DFT results

C10H22Cl4N2Pt in P21/c by r2SCAN+rVV10 shifted to the HSE06 gap → 589 nm refractive index along an indicatrix axis inclined at 47° to a 1.71, index of refraction along b at a wavelength of 589 nm 1.78, 589 nm refractive index for polarization 23° off the c-axis 1.79
Rb2ZnCrS4 in Fddd, No. 70 by r2SCAN+rVV10 → magnetization M 0.00 μB per atom
BaZnSnS4 in Fdd2 by r2SCAN+rVV10 → ⟨V_Bader⟩(Ba) 26.7 Å³, ⟨V_Bader⟩(Zn) 13.5 Å³, ⟨V_Bader⟩(Sn) 18.1 Å³, ⟨V_Bader⟩(S) 31.1 Å³
ordered Sr0.5Ca0.5Si in Pmc21, No. 26 by r2SCAN → unscreened Drude plasma frequency ħω_p 2.04 eV, lowest bare plasma energy over all polarisations 1.54 eV, lowest plasmon energy 12.57 eV, solar absorptance at zero transmittance 62 %, luminous transmittance T_lum for a 10 nm thin film 29 %, spectral extent of optical hyperbolicity 0.00 eV
CsSi in P-43n, No. 218 by r2SCAN shifted to the HSE06 gap → direct absorption coefficient at 589 nm 0.00 per μm, ideal PCE at 0.5 μm absorber thickness (direct transitions only) 19.0 %
ZrPtGe in Pnma by r2SCAN → minimum Pt–Ge interatomic distance 2.53 angstrom, minimum Zr–Ge interatomic distance 2.78 angstrom
Fr2NbAtBr5 in I4mm, No. 107 by r2SCAN+rVV10 → μ_0M_s 0.035 T
CuZn2F6 in P42/mnm, No. 136 by r2SCAN+U → modulus of the zinc nuclear quadrupole coupling e²Qq/h 11.3 MHz, highest zero-field quadrupole resonance frequency of the Zn nuclei 3.12 MHz
Rb2NaHoF6 in I4/m by r2SCAN → EFG tensor eigenvalue V_zz for Rb -0.97 ×10²¹ V/m², EFG asymmetry parameter η at the Rb site 0.00, modulus of the rubidium nuclear quadrupole coupling e²Qq/h 3.14 MHz, highest zero-field quadrupole resonance frequency of the Rb nuclei 1.57 MHz, EFG tensor eigenvalue V_zz for Na 0.046 ×10²¹ V/m², EFG asymmetry parameter η at the Na site 0.00
RuTa3S6 in P6322, No. 182 by HSE06 → computed E_gap 0.00 eV
K5RhO4 in Pmmn, No. 59 by r2SCAN → K 3p orbital occupancy per atom 5.9, centroid of the occupied K 3p PDOS (E_VBM = 0) -14.37 eV, Rh 4d orbital occupancy per atom 7.3, centroid of the occupied Rh 4d PDOS (E_VBM = 0) -3.06 eV, O 2p orbital occupancy per atom 5.1, centroid of the occupied O 2p PDOS (E_VBM = 0) -2.44 eV
TiCl3 in C2/c, No. 15 by r2SCAN+U+rVV10 → Pugh's ratio B/G 1.71, speed of sound (longitudinal) 3.52 km s⁻¹, transverse speed of sound 2.02 km s⁻¹, Debye velocity 2.24 km s⁻¹, Debye temperature θ_D 231 K, κ_L,min 0.50 W/(m K)
CrSnO4 in C2/m by HSE06 → largest sphere-integrated Cr moment magnitude 1.77 μ_B
Ba8Pd3Pt in R-3m, No. 166 by r2SCAN+rVV10 → EFG tensor eigenvalue V_zz for Pd -1.54 ×10²¹ V/m², EFG asymmetry parameter η at the Pd site 0.41, modulus of the palladium nuclear quadrupole coupling e²Qq/h 24.7 MHz, highest zero-field quadrupole resonance frequency of the Pd nuclei 7.17 MHz
VCoRhZn in F-43m, No. 216 by r2SCAN → abs. cross section per particle volume (small sphere in water, 400–700 nm) 8.3 μm²/μm³, abs. cross section per particle volume (small sphere in water, 700–1350 nm) 2.8 μm²/μm³
Rb2CuV2O4(PO4)2 in P21/c, No. 14 by r2SCAN → E_form -2.32 eV/atom